DFT results

At the DFT (r2SCAN) level, Ru5Si3 [Pbam] shows a calculated bandgap of 0.00 eV. According to DD-RSH-CAM with spin-orbit coupling, orthorhombic MgIn₂O₄ (magnesium indium oxide) [Imma] has a calculated bandgap of 4.28 eV. At the DFT (r2SCAN) level, orthorhombic O17 Pb15 Ti1 [Pmm2] shows a calculated bandgap of 1.79 eV. According to DFT (r2SCAN), La2IrGa [P21/m] has a calculated bandgap of 0.00 eV. According to r2SCAN+rVV10, tetragonal Ag2 Mg1 S4 Si1 [I-42m] has a calculated bandgap of 1.97 eV. According to DFT (r2SCAN), orthorhombic B3 C2 Sc2 [Cmmm] has a calculated bandgap of 0.00 eV. According to an optimally tuned hybrid with spin-orbit coupling, cubic Hf1 O8 Sr6 [Fm-3m] has a calculated bandgap of 6.18 eV. According to DFT (r2SCAN), Ru3Al2Si [Immm] has a calculated bandgap of 0.00 eV. At the DD-r2SCANH with spin-orbit coupling level, cubic Ba1 Hf1 O6 Sr1 Zr1 [F-43m] shows a calculated bandgap of 5.98 eV. At the hybrid DFT (HSE06) level, monoclinic F1 O3 Ti1 Y1 [C2/m] shows a calculated bandgap of 5.27 eV. According to hybrid DFT (HSE06), Y3CuSnSe7 [P63] has a calculated bandgap of 1.96 eV. At the DD-r2SCANH with spin-orbit coupling level, monoclinic AgBiW₂O₈ (silver bismuth tungstate) [C2/m] shows a calculated bandgap of 3.95 eV.